Simulation summary

| compound | symmetry | theory | result |
|---|---|---|---|
| BaPd4CuSb2 | R-3m | r2SCAN meta-GGA | elastic stiffness C11 144 GPa; elastic stiffness C12 95.6 GPa; elastic stiffness C13 47.8 GPa; elastic stiffness C33 100 GPa; elastic stiffness C44 23.5 GPa; elastic stiffness C14 -5.1 GPa |
| SrMg3Pt | P21/m | r2SCAN meta-GGA | elastic stiffness C11 65.6 GPa; elastic stiffness C12 16.9 GPa; elastic stiffness C13 27.7 GPa; elastic stiffness C22 59.7 GPa; elastic stiffness C23 28.6 GPa; elastic stiffness C33 75.6 GPa |
| Ba2Mg3Au2 | C2/m | r2SCAN meta-GGA | elastic stiffness C11 46.6 GPa; elastic stiffness C12 27.8 GPa; elastic stiffness C13 22.0 GPa; elastic stiffness C22 56.8 GPa; elastic stiffness C23 29.7 GPa; elastic stiffness C33 45.6 GPa |
| MgCrFe2B4 | Pmmm | r2SCAN meta-GGA | elastic stiffness C44 129 GPa; elastic stiffness C55 119 GPa; elastic stiffness C66 170 GPa |
| LaPtSi3 | I4mm | r2SCAN meta-GGA | elastic stiffness C11 192 GPa; elastic stiffness C12 88.3 GPa; elastic stiffness C13 84.9 GPa; elastic stiffness C33 214 GPa; elastic stiffness C44 73.7 GPa; elastic stiffness C66 64.9 GPa |
| CsBaNbS4 | P21/m | r2SCAN+rVV10 | elastic stiffness C44 7.4 GPa; elastic stiffness C55 9.6 GPa; elastic stiffness C66 4.1 GPa; elastic stiffness C15 -11.2 GPa; elastic stiffness C25 -1.2 GPa; elastic stiffness C35 0.2 GPa |
| HfIrGa2 | Cmcm | r2SCAN meta-GGA | elastic stiffness C44 71.0 GPa; elastic stiffness C55 106 GPa; elastic stiffness C66 47.7 GPa |
| SrCaAg2 | Amm2 | r2SCAN meta-GGA | elastic stiffness C11 55.2 GPa; elastic stiffness C12 27.9 GPa; elastic stiffness C13 27.5 GPa; elastic stiffness C22 43.8 GPa; elastic stiffness C23 23.2 GPa; elastic stiffness C33 49.4 GPa |
| SrNbRuAs2 | I-4m2 | r2SCAN meta-GGA | elastic stiffness C11 141 GPa; elastic stiffness C12 89.3 GPa; elastic stiffness C13 60.0 GPa; elastic stiffness C33 104 GPa; elastic stiffness C44 11.9 GPa; elastic stiffness C66 27.0 GPa |
| La4Bi2SbTe | P2/m | r2SCAN+rVV10 | elastic stiffness C44 48.4 GPa; elastic stiffness C55 48.2 GPa; elastic stiffness C66 33.7 GPa; elastic stiffness C15 -21.0 GPa; elastic stiffness C25 20.6 GPa; elastic stiffness C35 -0.2 GPa |
| YPt5Al2 | I4/mmm | r2SCAN meta-GGA | elastic stiffness C11 275 GPa; elastic stiffness C12 151 GPa; elastic stiffness C13 150 GPa; elastic stiffness C33 260 GPa; elastic stiffness C44 87.1 GPa; elastic stiffness C66 82.9 GPa |
| VPd9Ga2 | P4/mmm | r2SCAN meta-GGA | elastic stiffness C11 224 GPa; elastic stiffness C12 156 GPa; elastic stiffness C13 153 GPa; elastic stiffness C33 212 GPa; elastic stiffness C44 86.4 GPa; elastic stiffness C66 92.6 GPa |
| SrLa2HfO6 | R3 | r2SCAN meta-GGA | elastic stiffness C15 10.0 GPa |
| C3H6NNaO4 | P2_1/c | r2SCAN+rVV10 | elastic stiffness C11 49.9 GPa; elastic stiffness C12 17.8 GPa; elastic stiffness C13 11.2 GPa; elastic stiffness C22 94.3 GPa; elastic stiffness C23 7.6 GPa; elastic stiffness C33 36.9 GPa |
| Tm2Te5O13 | P-1 | r2SCAN+rVV10 | elastic stiffness C44 25.5 GPa; elastic stiffness C55 40.6 GPa; elastic stiffness C66 29.6 GPa; elastic stiffness C14 8.3 GPa; elastic stiffness C15 -2.1 GPa; elastic stiffness C16 0.7 GPa |
| Tl2BeBr4 | P2_1/m | r2SCAN+rVV10 | elastic stiffness C46 -1.0 GPa |
| Ag2AuGeS4 | I-42m | r2SCAN meta-GGA | elastic stiffness C11 80.6 GPa; elastic stiffness C12 62.9 GPa; elastic stiffness C13 58.8 GPa; elastic stiffness C33 79.9 GPa; elastic stiffness C44 20.8 GPa; elastic stiffness C66 31.9 GPa |
| NaMnVO4 | Pnma | r2SCAN+U | elastic stiffness C11 158 GPa; elastic stiffness C12 48.9 GPa; elastic stiffness C13 63.2 GPa; elastic stiffness C22 138 GPa; elastic stiffness C23 55.1 GPa; elastic stiffness C33 144 GPa |
| ZnVP2O7 | P-1 | r2SCAN+U | elastic stiffness C11 202 GPa; elastic stiffness C12 42.3 GPa; elastic stiffness C13 44.6 GPa; elastic stiffness C22 186 GPa; elastic stiffness C23 46.1 GPa; elastic stiffness C33 160 GPa |
| V11Al | Immm | r2SCAN meta-GGA | elastic stiffness C11 186 GPa; elastic stiffness C12 121 GPa; elastic stiffness C13 116 GPa; elastic stiffness C22 220 GPa; elastic stiffness C23 98.8 GPa; elastic stiffness C33 204 GPa |
| La3Pd4Si4 | Immm | r2SCAN meta-GGA | elastic stiffness C44 42.7 GPa; elastic stiffness C55 42.3 GPa; elastic stiffness C66 33.4 GPa |
| Y2B5 | C2/c | r2SCAN meta-GGA | elastic stiffness C11 265 GPa; elastic stiffness C12 28.3 GPa; elastic stiffness C13 63.9 GPa; elastic stiffness C22 339 GPa; elastic stiffness C23 43.7 GPa; elastic stiffness C33 308 GPa |
| Sc2Al2Ge2C | I4/mmm | r2SCAN meta-GGA | elastic stiffness C11 202 GPa; elastic stiffness C12 81.3 GPa; elastic stiffness C13 47.2 GPa; elastic stiffness C33 214 GPa; elastic stiffness C44 58.3 GPa; elastic stiffness C66 98.9 GPa |
| BaSr2PdO5 | Immm | r2SCAN meta-GGA | elastic stiffness C44 67.4 GPa; elastic stiffness C55 56.9 GPa; elastic stiffness C66 29.8 GPa |